Task: estimate the harmonic transition-state theory on r2SCAN+rVV10//rev-vdW-DF2 result for the reaction AlH3(N(CH3)3)* → AlH2(N(CH3)3)* + H* on Ru(0001) precovered with 11.8 F per nm² (1.02 nm² cell) (remark: the same calculation in rev-vdW-DF2 missed its lab check on clean surfaces' barriers; the saddle has no imaginary mode on a rigid slab; any barrier to entering the layer is left out; the saddle is mainly another motion than the bond's breaking; may be too fast, as any rise to the separated fragments isn't counted).
Answer: log10 of the unblocked reaction probability per gas-surface encounter at 300 °C (no blocking by the layer) 0.0

Q: What does harmonic transition-state theory on optB88-vdW//rev-vdW-DF2 give for dissociation of adsorbed Si₂H₆ into 2 adsorbed SiH₃ on Mo(110) at a Cl precoverage of 8.9 nm⁻² (slab area 1.12 × 10⁻¹⁴ cm² per cell) (remark: the same calculation in rev-vdW-DF2 missed its lab check on clean surfaces' barriers; the layer rearranges into a higher form than its reference, and a lower one may exist; any barrier to entering the layer is left out; only an estimate, as no saddle converged)?
A: The log10 of the unblocked reaction probability per gas-surface encounter at 300 °C (no blocking by the layer) is -16.3.

Task: estimate the harmonic transition-state theory on rev-vdW-DF2 result for Al(CH₃)₃* → Al(CH₃)₂* + CH₃* on F-precovered (11.9 nm⁻²) Al/Rh-terminated RhAl(110) (slab area 1.01 × 10⁻¹⁴ cm² per cell) (remark: this method missed its lab check on clean surfaces' barriers; the layer has a lower arrangement that the search missed; the saddle has no imaginary mode on a rigid slab; the surface itself rearranges; counts from the reactant's rearranged layer; may include a further rebuilding of the surface; may be too fast, as any rise to the separated fragments isn't counted).
Answer: log10 of the unblocked reaction probability per gas-surface encounter at 300 °C (no blocking by the layer) 0.0

Q: What does harmonic transition-state theory on r2SCAN+rVV10//rev-vdW-DF2 give for the reaction Rh(acac)(cod)* → Rh(acac)* + cod* on Rh(211) precovered with 7.9 O per nm² (1.78 nm² cell, acac: acetylacetonate, cod: 1,5-cyclooctadiene) (remark: the same calculation in rev-vdW-DF2 missed its lab check on clean surfaces' barriers; the surface itself rearranges; any barrier to entering the layer is left out; DFT didn't follow the whole path; the slab's lower magnetic state isn't used; may be too fast, as any rise to the separated fragments isn't counted)?
A: The log10 of the unblocked reaction probability per gas-surface encounter at 300 °C (no blocking by the layer) is -0.4.